Calculated properties

formula & space group & theory & spin Hall conductivity σSH from the HSE06 hybrid functional [ħ/e S/cm] & HSE06 intrinsic SHC for a spin current polarized along its flow direction [ħ/e S/cm] \\
\hline
HgSb₂ & P3̄m1 & HSE06, intrinsic part, bands filled at 300 K & 760 & 235 \\
WRu4Ga3 & Im-3m & HSE06, intrinsic part, bands filled at 300 K & 97 & 0 \\